DFT results

Within DFT (PBE), Si3N4 (Fd-3m) (on the lattice of Ge3N4) (remark: doubtful) is found to have a mh* (harmonic average over directions) of 0.819 mₑ.